Simulation summary

Crystal  Symmetry  Case  Theory  Remark  Result
cubic AuO2 (gold dioxide)  #227  -  MACE-MPA-0 (machine-learned potential)  -  G_Hill 31.13 GPa; isotropic Young's modulus in the Voigt–Reuss–Hill (VRH) scheme 84.51 GPa; elastic stiffness c11 122.7 GPa; elastic stiffness c12 86.94 GPa; elastic stiffness c44 45.08 GPa; Poisson's ratio (Voigt–Reuss–Hill average) 0.357
monoclinic ordered Sn0.5Ge0.5Te  #12  +1.5% (100) biaxial strain, out-of-plane dimension fixed  GGA-PBE  -  E_strain 3.412 meV/atom; average in-plane normal stress (+ tensile, − compressive) 1.145 GPa
monoclinic ordered Ge0.25Si0.75O2  #12  ε_biax = -1.6% in the (001) plane  GGA-PBEsol  -  lowest zone-centre optic mode frequency (negative when imaginary) 201.1 cm⁻¹
rhombohedral ZrNaS2  #160  -  LDA  without LO-TO splitting  maximum zone-center phonon frequency (no LO-TO splitting) 355 cm⁻¹